r²SCAN run on tetragonal iron aluminum silicide FeAlSi (P4mm, tetragonal) finished: min. plasma freq. over all directions = 3.37 eV, ħω_p (largest principal component) = 3.86 eV, a-axis plasma energy ħω_p = 3.86 eV, ω_p,b = 3.86 eV, plasma frequency ω_p along c = 3.37 eV, root-mean-square Fermi speed ⟨v_F²⟩^(1/2) = 4.57 10⁵ m/s
r²SCAN run on monoclinic scandium hafnium tantalum germanide ScHf₄TaGe₄ (Pm, monoclinic) finished: min. plasma freq. over all directions = 3.17 eV, ħω_p (largest principal component) = 3.52 eV, a-axis plasma energy ħω_p = 3.28 eV, ω_p,b = 3.52 eV, plasma frequency ω_p along c = 3.22 eV, root-mean-square Fermi speed ⟨v_F²⟩^(1/2) = 3.59 10⁵ m/s